Computed values

[hybrid DFT (HSE06)] C on Si's site near the interface of SiO2 on the polar faces of 4H-SiC, 0.8 Å into the 4H-SiC from interface 1, the Si face, (0001), of 4H-SiC against SiO2 (remark: one site in one model; shallow levels aren't counted; includes a wider rearrangement of the stack): favored charge state with the Fermi energy at the 4H-SiC VBM = 2 e, stable charge state at the CBM of 4H-SiC = -2 e
[hybrid DFT (HSE06)] O vacancy near the (0001)-oriented 4H-SiC/Al2O3 interface, interface 2, 4H-SiC (000-1) (C face)/amorphous Al2O3, d = 5.3 Å into the Al2O3, site bonded to 3 Al atoms (remark: one site in one model; shallow levels aren't counted; a lower structure may be missing): favored charge state with the Fermi energy at the 4H-SiC VBM = 2 e, stable charge state at the CBM of 4H-SiC = 0.00 e